r2SCAN+rVV10 gives a Zr atom (bonded to 4 Cl, and to Ni of the surface) of intact adsorbed ZrCl4 on clean NiAl(110) slab (adsorption density 1.08 nm⁻²) an internuclear distance of the zirconium-chlorine bond of 2.49 Å, an interatomic distance of the Zr-Ni bond (adsorbate to substrate) of 2.38 Å and a height above the topmost non-hydrogen atom of the adsorbate-free surface of 2.2 Å.